DFT results

Task: estimate the r2SCAN + Landauer transport result for Mn substituting for Ru at the Σ3 (111)[1-10] symmetric tilt grain boundary in CsCl-type RuAl (6.49 solute atoms per nm²) (remark: this method missed its lab check on pure metals' clean boundaries; the functionals differ widely on the added resistance; what a magnetic solute adds depends strongly on the functional; may not be converged).
Answer: spin-up specific resistance 2.19 fΩ m² and specific resistance of the spin-down channel 12.5 fΩ m²

Task: estimate the LDA + Landauer transport result for Co at the Σ11 (113) symmetric tilt boundary about [1-10] in fcc Cu (substitutional at Cu site, 4.72 solute atoms/nm²) (remark: the same calculation in r2SCAN missed its lab check on pure metals' clean boundaries; the solute hardly binds there; the solute's site lies off the boundary plane; the functionals differ widely on the added resistance; what a magnetic solute adds depends strongly on the functional; may not be converged).
Answer: spin-up specific resistance 0.250 fΩ m² and specific resistance of the spin-down channel 1.38 fΩ m²

Task: estimate the r2SCAN + Landauer transport result for Co at a (11-22)[1-100] STGB in hcp Ru (substitutional at Ru site, 1.06 solute atoms/nm²) (remark: this method missed its lab check on pure metals' clean boundaries; what a magnetic solute adds depends strongly on the functional; the functionals differ on the solute's moment; may not be converged).
Answer: spin-up specific resistance 0.877 fΩ m² and specific resistance of the spin-down channel 0.809 fΩ m²